First-principles data

Q: What does r2SCAN give for YCo4P2 in P4_2/mnm?
A: The formation energy is -0.69 eV/atom.